Calculated properties

Task: estimate the DFT-LDA result for a (0001)-oriented surface of Ru-Ga compound Ru$_3$Ga (P6$_3$/mmc) (4.4-Å-thick slab) (remark: doubtful: it includes the strain energy of another functional's geometry).
Answer: specific surface energy 2.14 J m-2